Computed values

melt-quenched amorphous indium-gallium-zinc-oxygen (14.3 at.% In, 14.3 at.% Ga, 14.3 at.% Zn and 57.1 at.% O), Agᵢ by DFT-HSE06 (remark: this method missed its lab check; a learned potential made the glass; often inside a band) => standard deviation over sites of the vertical level above valence band (charge +2 to +3) 0.30 eV, standard deviation over sites of the vertical level above valence band (charge +1 to +2) 0.11 eV
amorphous ZrO2, Gd on Zr's site by DFT-HSE06 (remark: this method missed its lab check; a learned potential made the glass) => standard deviation over sites of the vertical level above valence band (charge 0 to -1) 0.23 eV